First-principles data

compound; space group; method; calculated band gap [eV]
SrCa6O17P4; R-3m; HSE; 5.95